Computed values

rhombohedral antimony tritelluride, -0.8% uniaxial strain parallel to [1-100]
functional: r2SCAN0+SOC
calculated lowest direct bandgap: 0.514 eV

TiIrRhCu [F-43m]
functional: rMS-RPBEl
V/N: 13.7 Å3/atom